{"compound": "TiNb7", "space_group": "#229", "method": "r²SCAN", "remark": "the magnetic order is undecided", "net magnetic moment μ [Bohr magnetons per atom]": 0.0}
{"compound": "Pb3(BO3)2", "space_group": "R-3", "method": "r2SCAN+rVV10", "mean atomic volume [Å3/atom]": 16}
{"compound": "Sr3ZnSe4", "space_group": "#215", "method": "r2SCAN+rVV10", "bulk elastic modulus [GPa]": 37}
{"compound": "Fe8Ir", "space_group": "#139", "method": "r²SCAN", "enthalpy of formation [eV/atom]": -0.1}
{"compound": "Rb2MoAs2O9", "space_group": "P-1", "method": "r2SCAN+rVV10", "elongation of the Wulff shape": 1.324, "equilibrium crystal shape (ECS) flatness": 1.39, "surface area fraction of the dominant form on the equilibrium crystal shape [%]": 21, "weighted surface energy γ̄ (Wulff shape) [J m-2]": 0.46, "E_form (5 nm NP) [eV/atom]": -1.786, "Wulff shape sphericity Ψ": 0.89}
{"compound": "CaZn15Si16As16P16", "space_group": "#5", "method": "r2SCANh", "mean atomic volume [Å3/atom]": 20}
{"compound": "Hf2Sb3Te", "space_group": "#8", "method": "r2SCAN+rVV10", "enthalpy of formation [eV/atom]": -0.6}
{"compound": "NaPt2Se3", "space_group": "#164", "method": "r2SCAN+rVV10", "mean atomic volume [Å3/atom]": 22}